Task: estimate the CCSD(T)//PBE0-D3(BJ) result for the gas-phase reaction Hf(NMe2)4 + H2O → Hf(NMe2)3(OH) + HNMe2 (remark: not checked against measurements).
Answer: enthalpy of reaction at 298 K -59.3 kJ/mol

Task: estimate the r2SCAN-D4//PBE0-D3(BJ) result for the gas-phase reaction CH3CHCO → CH3CH + CO (remark: not checked against measurements).
Answer: enthalpy of reaction at 298 K 313.9 kJ/mol

Task: estimate the CCSD(T)//PBE0-D3(BJ) result for the gas-phase reaction SiH3OC(CF3)(CHC(CF3)(O)) → SiH3OC(CF3)(CHCO) + CF3 (remark: not checked against measurements).
Answer: enthalpy of reaction at 298 K 352.1 kJ/mol

Q: What does PBE0-D3(BJ) give for the gas-phase reaction Al(Me-amd)(CH3)2 → Al(CH3)3 + CH3NCNCH3 (Me-amd: N,N'-dimethylacetamidinate) (remark: not checked against measurements)?
A: The enthalpy of reaction at 298 K is 272.1 kJ/mol and the reaction entropy change, ΔSr, at 298 K and 1 bar is 204 J/(mol K).

Q: What does CCSD(T)//ωB97X-D3(BJ) give for the O-atom transfer MoO2Cl2(g) + CO(g) → MoOCl2(g) + CO2(g) (remark: the same calculation in ωB97M-V missed its lab check on transition metals' reaction enthalpies)?
A: The ΔH_rxn at 298 K is 71.9 kJ/mol.

Q: What does ωB97M(2)//PBE0-D3(BJ) give for the gas-phase reaction Rh(tfac)3 + NH3 → Rh(NH2)(tfac)2 + Htfac (tfac: trifluoroacetylacetonato) (remark: not checked against measurements)?
A: The enthalpy of reaction at 298 K is 164.4 kJ/mol.

Task: estimate the ωB97M-V//ωB97X-D3(BJ) result for the abstraction reaction AlH(CH3)2 + CH3 → Al(CH3)2 + CH4 in the gas phase.
Answer: ΔH_rxn at 298 K -75.3 kJ/mol, reaction Gibbs free energy (T = 100 °C, p = 1 bar) -69.6 kJ/mol, reaction Gibbs free energy (T = 200 °C, p = 1 bar) -67.8 kJ/mol, reaction Gibbs free energy (T = 300 °C, p = 1 bar) -65.7 kJ/mol and reaction Gibbs free energy (T = 400 °C, p = 1 bar) -63.4 kJ/mol

Task: estimate the ωB97M-V//PBE0-D3(BJ) result for the gas-phase reaction AlH2Br → AlH + HBr (remark: this method missed its lab check).
Answer: enthalpy of reaction at 298 K 269.1 kJ/mol

Task: estimate the r2SCAN-D4//ωB97X-D3(BJ) result for the gas-phase abstraction Al(CH3CH(CH3)O)(CH3)2 + CH3 → Al(CH3CH(CH2)O)(CH3)2 + CH4.
Answer: ΔH_rxn at 298 K -11.4 kJ/mol

Q: What does optB88-vdW//PBE0-D3(BJ) give for the gas-phase reaction SiCl2(CH3)2 → SiClCH3 + CH3Cl (remark: not checked against measurements)?
A: The enthalpy of reaction at 298 K is 343.9 kJ/mol.

Task: estimate the ωB97M-V//ωB97X-D3(BJ) result for the metathesis reaction MoF5 + AlH3 → MoHF4 + AlH2F in the gas phase (remark: not checked against measurements).
Answer: ΔH_rxn at 298 K -102.3 kJ/mol, reaction Gibbs free energy (T = 100 °C, p = 1 bar) -106.5 kJ/mol, reaction Gibbs free energy (T = 200 °C, p = 1 bar) -108.0 kJ/mol, reaction Gibbs free energy (T = 300 °C, p = 1 bar) -109.5 kJ/mol and reaction Gibbs free energy (T = 400 °C, p = 1 bar) -111.0 kJ/mol

Task: estimate the r2SCAN-D4//ωB97X-D3(BJ) result for the abstraction reaction SiBr4 + SiCl3 → SiBr3 + SiBrCl3 in the gas phase.
Answer: ΔH_rxn at 298 K -15.9 kJ/mol

Task: estimate the PBE0-D3(BJ) result for the gas-phase reaction cyclo[C(CO)CHCHCHCH] → cyclo[CCHCHCHCH] + CO (remark: not checked against measurements).
Answer: enthalpy of reaction at 298 K 347.3 kJ/mol and reaction entropy change, ΔSr, at 298 K and 1 bar 161 J/(mol K)

Q: What does r2SCAN-D4//PBE0-D3(BJ) give for the gas-phase reaction Y(OiPr)3 → Y(OH)(OiPr)2 + propene (remark: not checked against measurements)?
A: The enthalpy of reaction at 298 K is 67.8 kJ/mol.

Task: estimate the r2SCAN-D4//PBE0-D3(BJ) result for the gas-phase reaction SiH2I2 + HF → SiHFI2 + H2.
Answer: enthalpy of reaction at 298 K -125.1 kJ/mol

Q: What does ωB97M(2)//PBE0-D3(BJ) give for the gas-phase reaction SiH2Me2 + H2O → SiHMe2(OH) + H2?
A: The enthalpy of reaction at 298 K is -85.8 kJ/mol.

Task: estimate the r2SCAN-D4//ωB97X-D3(BJ) result for the gas-phase reaction WF6 + Si(OOH)(OSiH3)3 → W(OOSi(OSiH3)3)F5 + HF (second reactant: a molecular model of a hydroperoxide; surface modeled: silica) (remark: not checked against measurements).
Answer: ΔH_rxn at 298 K 24.5 kJ/mol

Q: What does CCSD(T)//PBE0-D3(BJ) give for the gas-phase reaction TeH(CF3) → Te + CHF3 (remark: not checked against measurements; spin-orbit coupling is treated only roughly)?
A: The enthalpy of reaction at 298 K is 40.3 kJ/mol.

Q: What does r2SCAN-D4//PBE0-D3(BJ) give for the gas-phase reaction Al(CH3)2Cl → Al(CH3) + CH3Cl (remark: not checked against measurements)?
A: The enthalpy of reaction at 298 K is 370.2 kJ/mol.

Q: What does ωB97M(2)//PBE0-D3(BJ) give for the gas-phase reaction ZrCp2Cl2 + HF → ZrCpFCl2 + CpH (remark: not checked against measurements)?
A: The enthalpy of reaction at 298 K is -6.2 kJ/mol.

Task: estimate the ωB97M-V//PBE0-D3(BJ) result for the gas-phase reaction AlEt2Cl → AlHEtCl + C2H4 (remark: not checked against measurements).
Answer: enthalpy of reaction at 298 K 125.3 kJ/mol, Gibbs free energy change of the reaction at 298 K and 1 bar 80 kJ/mol, Gibbs free energy change of the reaction at 500 K and 1 bar 48 kJ/mol and Gibbs free energy change of the reaction at 700 K and 1 bar 16 kJ/mol

Task: estimate the CCSD(T)//PBE0-D3(BJ) result for the gas-phase reaction PH2(OtBu) → PH + tBuOH (remark: not checked against measurements).
Answer: enthalpy of reaction at 298 K 203.4 kJ/mol

Task: estimate the RPBE//PBE0-D3(BJ) result for the gas-phase reaction CH3C(CH2)CCH → CH2C(CH2)CCH + H (remark: not checked against measurements).
Answer: enthalpy of reaction at 298 K 346.5 kJ/mol

Q: What does r2SCAN-D4//ωB97X-D3(BJ) give for the gas-phase ligand exchange InCp + Al(CH3)3 → In(CH3) + Al(CH3)2Cp (remark: not checked against measurements)?
A: The ΔH_rxn at 298 K is 106.3 kJ/mol.

Q: What does ωB97M(2)//PBE0-D3(BJ) give for the gas-phase reaction Zr(OiPr)4 + HF → ZrF(OiPr)3 + iPrOH (remark: not checked against measurements)?
A: The enthalpy of reaction at 298 K is -44.8 kJ/mol.

Q: What does ωB97M(2)//PBE0-D3(BJ) give for the gas-phase reaction Hf(NMe2)3(NEt2) → HfH(NMe2)3 + EtN=CHMe (remark: not checked against measurements)?
A: The enthalpy of reaction at 298 K is 174.6 kJ/mol.

Q: What does ωB97M-V//PBE0-D3(BJ) give for the gas-phase reaction MoCp(allyl)(CO)2 + H2 → MoCpH(CO)2 + propene (remark: not checked against measurements; a ground state's spin is unsure)?
A: The enthalpy of reaction at 298 K is 129.3 kJ/mol, the Gibbs free energy change of the reaction at 298 K and 1 bar is 105 kJ/mol, the Gibbs free energy change of the reaction at 500 K and 1 bar is 90 kJ/mol and the Gibbs free energy change of the reaction at 700 K and 1 bar is 75 kJ/mol.

Q: What does CCSD(T)//PBE0-D3(BJ) give for the gas-phase reaction P(NMe2)3 + NH3 → P(NH2)(NMe2)2 + HNMe2 (remark: not checked against measurements)?
A: The enthalpy of reaction at 298 K is 13.3 kJ/mol.

Q: What does ωB97M(2)//PBE0-D3(BJ) give for the gas-phase reaction AlCpCl2 → AlCpCl + Cl (remark: not checked against measurements)?
A: The enthalpy of reaction at 298 K is 471.5 kJ/mol.

Task: estimate the ωB97M-V//ωB97X-D3(BJ) result for gas-phase abstraction from Al(CH3)3 by atomic chlorine to form Al(CH2)(CH3)2 and HCl.
Answer: ΔH_rxn at 298 K -20.6 kJ/mol, reaction Gibbs free energy (T = 100 °C, p = 1 bar) -32.2 kJ/mol, reaction Gibbs free energy (T = 200 °C, p = 1 bar) -35.9 kJ/mol, reaction Gibbs free energy (T = 300 °C, p = 1 bar) -39.7 kJ/mol and reaction Gibbs free energy (T = 400 °C, p = 1 bar) -43.5 kJ/mol

Q: What does CCSD(T)//PBE0-D3(BJ) give for the gas-phase reaction SeH(NEt2) → SeH(NHEt) + C2H4 (remark: not checked against measurements)?
A: The enthalpy of reaction at 298 K is 81.1 kJ/mol.

Q: What does PW6B95-D3(BJ)//ωB97X-D3(BJ) give for the gas-phase ligand exchange Si(CH3)3(N(CH3)2) + Si2H6 → SiH(CH3)3 + CH3N(CH3)SiH2SiH3 (remark: not checked against measurements)?
A: The ΔH_rxn at 298 K is 13.9 kJ/mol.